First-principles data

Calculations on Al4SeS3Cl4 in P3m1 with rVV10 yield a C44 of 5.10 GPa, a maximum phonon frequency at Γ (simulation cell) of 550.3 cm⁻¹, a mixing energy relative to AlSCl and AlSeCl in the P3m1 structure of 2.249 meV atom⁻¹ and a ν$_{H}$ of 0.286. Calculations on rutile SnO2 in P42/mnm with evGW0@r²SCAN yield a calculated bandgap energy of 3.2 eV. As measured, SnO2 (P42/mnm) has a band gap of 3.7 eV (n-type).